DFT results

We ran PET-MAD-S 1.6 (machine-learned potential) on ordered Mg0.5Zn0.5Se (Pmma) and found that its heat of formation is -1.06 eV atom⁻¹.
We ran DFT-r2SCAN on NbTaAl6 (P4/mmm) and found that its density is 5.761 g/cm^3, its average distance from each atom to its closest neighbor is 2.711 angstrom, its a is 3.835 angstrom, its unit cell dimension c is 8.541 angstrom and its average Nb-site bond length (12 nearest neighbors) is 2.821 angstrom.
When lithium zinc arsenide (F-43m) (in the unit cell of LiZnP) is calculated with DFT-PBEsol, the average distance from each atom to its closest neighbor is 2.451 angstrom and the average As-site bond length (8 nearest neighbors) is 2.451 angstrom.
When HfMoPt4 (Pmmm) is calculated with vdW-DF-cx, the cell volume per atom is 15.8 Å³ per atom.
When MgY3O (Pm-3m) is calculated with DFT-PBEsol, the polycrystalline Poisson's ratio ν (Hill average) is 0.221, the longitudinal sound velocity vl (polycrystalline) is 5.479 km s⁻¹, the polycrystalline transverse sound velocity is 3.280 km s⁻¹ and the Debye temperature (elastic) is 386.8 K.
When SrAlGaB2O7 (R3) (ε_biax = -3% in the (0001) plane) is calculated with DFT-HSE06, the frequency of the lowest Γ-point optical mode (negative values denote imaginary frequencies) is -41.56 cm^-1.
We ran mBEEF on B2NP (P-4m2) (ε_biax = +3% in the (110) plane) and found that its cell volume per atom is 8.9 Å³ per atom.
We ran DFT-r2SCAN on Ti3Pt5 (P4/mmm) and found that its density is 14.87 g/cm^3, its average distance from each atom to its closest neighbor is 2.662 angstrom, its a is 3.317 angstrom, its unit cell dimension c is 11.36 angstrom and its d_avg (Pt site to first-shell neighbours) is 2.842 angstrom.
When ordered Sc0.25In0.25Al0.5N (C2/m) is calculated with DFT-r2SCAN (remark: doubtful: two programs disagree under PBEsol), the harmonic average of the effective mass of holes over crystal directions is 0.577 m_e.
When Ta2NbRu6Pt3 (C2/m) (at a pressure of 2 GPa) is calculated with DFT-PBEsol (remark: without LO-TO splitting), the highest Γ-point phonon frequency is 241 cm^-1.
When B-tantalum pentoxide (ε_biax = -1% in the (001) plane) is calculated with DFT-PBEsol (remark: without LO-TO splitting), the highest Γ-point phonon frequency is 949 cm^-1.
We ran DFT-r2SCAN on ScAgGa (Imm2) and found that its D(E) averaged from about 0.4 eV below to about 0.4 eV above EF is 0.501 states/eV per atom.